At the DFT-r2SCAN level, Al3InGa2P2Sb4 [C2] shows a mean distance from In to its 4 nearest neighbours of 2.692 Å and a mean distance from Al to its 4 nearest neighbours of 2.545 Å.
At the DFT-PBEsol level, an As_Sn center (next to 4 Sn) in Sn2Si [Imma] (1-in-20 replacement) shows a density of states within about 0.4 eV of the Fermi level of 0.153 states/eV per atom.
At the DFT-PBE level, a (100) slab of Hg2ZnTeS2 [Imm2] (film thickness 4.3 Å) shows a surface energy of 0.11 J/m2.
At the DFT-r2SCAN level, a (11-20) slab of NbVC [P3m1] (film thickness 7.5 Å) shows a surface energy of 3.22 J/m2.